[GGA-PBEsol] Ag1 Bi1 Br6 Li2 in R3, no. 146: average volume per atom = 26.5 Å^3/atom